Calculated properties

NaCoF3 (Cmcm, #63) | r²SCAN | net spin moment 0.0 Bohr magnetons per atom
PdIn (Fm-3m, #225) | r²SCAN | average volume per atom 20 Å3/atom